Calculated properties

We ran ωB97M-V/SMD//B3LYP-D4 on the first transition state in the aqueous cleavage of the Si-C bond of Si(OH)3-CH2Si(OH)3 (a cluster model of SiC or SiCO) by HF2⁻ (3 further explicit waters, etchant at 1 mol/L, associative path; at this point: Si-F forms) and found that its Si-C Wiberg bond order (bond to the leaving group) is 0.76, its intrinsic atomic orbital charge on the central Si is 1.82 e, its intrinsic atomic orbital charge on the leaving C is -1.19 e and its Si-F Wiberg bond order (forming bond) is 0.19.

When the first intermediate in the aqueous cleavage of the Si-C bond of Si(OH)F2-CH2SiH3 (a cluster model of SiC or SiCO) by two HF (3 further explicit waters, etchant at 1 mol/L, its parts already together, associative path; at this point: adduct) is calculated with ωB97M-V/SMD//B3LYP-D4, the Si-C Wiberg bond order (bond to the leaving group) is 0.78, the intrinsic atomic orbital charge on the central Si is 1.93 e and the intrinsic atomic orbital charge on the leaving C is -1.13 e.

We ran ωB97M-V/SMD//B3LYP-D4 on the second transition state in the aqueous cleavage of the Si-C bond of SiF3-C2H5 (a cluster model of a low-k film, as made or after a plasma) by F⁻ (3 further explicit waters, etchant at 1 mol/L, associative path; at this point: Si-C breaks and H transfer) and found that its Si-C Wiberg bond order (bond to the leaving group) is 0.36, its intrinsic atomic orbital charge on the central Si is 1.96 e and its intrinsic atomic orbital charge on the leaving C is -0.71 e.